compound & space group & functional & mean interband ε2 from 800 to 2500 nm \\
\hline
Y$_8$CSe$_3$S$_4$ & R-3m, no. 166 & r²SCAN & 22 \\
Ru$_3$V$_3$Si$_2$ & R3m, no. 160 & r²SCAN & 25 \\
TaRhIr2 & P4/mmm & r²SCAN & 26 \\
LaIrAs & I41md & r²SCAN & 20 \\
Al$_2$Zn$_2$Sc & I4/mmm, no. 139 & r²SCAN & 31 \\
ScYCa$_2$Te$_4$ & P2/m, no. 10 & r2SCAN+rVV10 & 3.5 \\
TaY$_2$C$_2$ & C2/c, no. 15 & r²SCAN & 22 \\
Sn$_2$GaLa$_2$ & C2/m, no. 12 & r²SCAN & 26 \\
Au2SbSe & Cm & r²SCAN & 16 \\
GaTi$_2$B$_2$ & Cmmm, no. 65 & r²SCAN & 30 \\
Sc$_3$AsP$_2$ & P-3m1, no. 164 & r²SCAN & 8.0 \\
BaLaNi2As2 & P-3m1 & r²SCAN & 17 \\